α-cristobalite SiO2(101) with 4.9 F per nm², after replacing 1.8 O per nm² by 2 F each, reaction O(surface) + F2(g) → 2 F(surface) + 1/2 O2(g), 1.63 nm² cell by HSE06//r²SCAN+rVV10 (remark: not checked against measurements) -> mean reaction energy (from zero up to this coverage) -3.78 eV
Si0.5Ge0.5(100)-(2×1) surface with one H on each dimer atom, after I has replaced 6.5 H per nm², reaction H(surface) + 1/2 I2(g) → I(surface) + 1/2 H2(g), simulation cell with a 1.23 nm² cross-section parallel to the surface by r²SCAN+rVV10 (remark: this method missed its lab check on metals; one random arrangement of the alloy) -> mean reaction energy (from zero up to this coverage) -0.90 eV
initially bare AlN(10-10), after replacing 1.1 N per nm² by 3 Br each, reaction N(surface) + 3/2 Br2(g) → 3 Br(surface) + 1/2 N2(g), 0.93 nm² cell by HSE06//r²SCAN+rVV10 (remark: not checked against measurements) -> mean reaction energy (from zero up to this coverage) -5.21 eV
originally bare TiN(100) in which 5.6 N per nm² were replaced by 3 F apiece, reaction N(surface) + 3 HF(g) → 3 F(surface) + NH3(g), simulation cell with a 0.71 nm² cross-section parallel to the surface by rev-vdW-DF2//r²SCAN+rVV10 (remark: not checked against measurements; a rebuilt layer, which a real surface needn't reach) -> mean reaction energy (from zero up to this coverage) -3.19 eV, mean reaction energy (from 2.8 per nm² up to this coverage) -3.42 eV
MoS2 nanosheet one layer thick, carrying 2.9 F adatoms per square nanometre, reaction HF(g) → F(surface) + 1/2 H2(g), simulation cell with a 1.40 nm² cross-section parallel to the surface by HSE06//r²SCAN+rVV10 (remark: not checked against measurements; a rebuilt layer, which a real surface needn't reach) -> mean reaction energy (from zero up to this coverage) 1.94 eV
S-adsorbed Mo(100) (θ = 7.6 S/nm², initially adsorbate-free surface), reaction S(g) → S(surface), simulation cell with a 0.79 nm² cross-section parallel to the surface by RPBE//r²SCAN+rVV10 (remark: r2SCAN+rVV10 missed its lab check; r2SCAN+rVV10's magnetism here may be an artefact) -> mean reaction energy (from zero up to this coverage) -5.50 eV
initially clean rutile TiO2(110) with 5.2 O atoms per nm² each replaced by 2 Br atoms, reaction O(surface) + 2 HBr(g) → 2 Br(surface) + H2O(g), simulation cell with a 1.15 nm² cross-section parallel to the surface by HSE06//r²SCAN+rVV10 (remark: not checked against measurements; a rebuilt layer, which a real surface needn't reach; sensitive to the slab's thickness) -> mean reaction energy (from zero up to this coverage) -0.19 eV, mean reaction energy (from 3.5 per nm² up to this coverage) 0.20 eV
fluorinated wurtzite-phase ZnO(0001) precovered with 5.6 F atoms/nm² in bridging positions, where 5.5 O atoms/nm² have each been exchanged for 2 more F atoms, reaction O(surface) + F2(g) → 2 F(surface) + 1/2 O2(g), simulation cell with a 1.08 nm² cross-section parallel to the surface by rev-vdW-DF2//r²SCAN+rVV10 (remark: not checked against measurements; the polar slab has an unscreened field) -> mean reaction energy (from zero up to this coverage) -4.45 eV